Crystal	Space group	Case	Functional	Remark	Result
W₃NbS₃Se₅	No. 156	N substituting for S (N_S) (site 1 of 3), 1 out of 9	HSE12	-	N(E) within ~0.4 eV of EF 0.229 states/eV per atom
delafossite copper indium oxide	-	Nb substituting for In (Nb_In), Nb doping level: 25%	LDA+U	doubtful: the moment doesn't fit the electron count, so bands are partly filled on this k-mesh	total spin moment ms of the cell 1.291 μ_B; maximum atom-resolved spin moment 0.828 μ_B
AlNi₂SiGe₂	No. 1	-	HSE06	-	calculated E_gap 0.0 eV
TiRbCs₂F₆	No. 87	-	PBEsol	-	N(E) within ~0.4 eV of EF 0.411 states/eV per atom; spin polarisation near the Fermi level 96.71 %; maximum atom-resolved spin moment 0.755 μ_B
Au2Ga2Sn	P63/mmc	-	PET-MAD-S 1.6 (machine-learned potential)	-	volume 20 Å^3/atom
Bi₂PdRuHf₂	No. 122	-	PET-OMat-S (machine-learned potential)	without LO-TO splitting	highest Γ-point phonon frequency 192 cm-1
W₂Nb₂Se₇Te	No. 1	I substituting for Se (I_Se) (site 3 of 7), 1 out of 14	GFN1-xTB (tight binding)	-	N(E) within ~0.4 eV of EF 0.561 states/eV per atom
Pd₂Co₂Ti₃As₄	No. 6	Pt substituting for Pd (Pt_Pd) (10-fold site), 1 out of 6	r²SCAN+SOC	doubtful: it includes the strain energy of another functional's geometry	substitution energy 0.1 eV
HfZrTa2Se8	C2/m	-	r²SCAN+D3(BJ)	-	E_form -1.2 eV per atom
Sc₄Y₄As₄Bi₃Sb	No. 160	-	HSE06	-	mixing enthalpy with respect to R3m ScYAsSb and R3m ScYAsBi 0.901 meV per atom
rutile tin dioxide	-	P substituting for O (P_O), P doping level: 12.5%	r2SCAN	-	a 5.033 Å; unit-cell edge length c 3.264 Å; average bond length at the dopant site (3 nearest neighbors) 2.414 Å; ΔV/V (per-atom volumes) 13.62 %
Sn₃InLa₃	No. 2	-	r2SCAN	-	a 4.746 Å; unit-cell parameter b 6.520 Å; unit-cell edge length c 15.22 Å
Ga₆Co₅Fe	No. 12	-	SCAN+rVV10	-	N(E) within ~0.4 eV of EF 0.370 states/eV per atom
WC-type niobium nitride	-	Zn substituting for Nb (Zn_Nb), Zn doping level: 12.5%	MS-PBEl	-	N(E) within ~0.4 eV of EF 0.406 states/eV per atom
SnNbTi₂	No. 63	-	PET-OMat-S (machine-learned potential)	-	E_form -0.3 eV per atom
Ga₂InTeSe₂	No. 8	ultrathin sheet, number of layers: 1	HSE06+D3(BJ)	doubtful	ionization potential 5.7 eV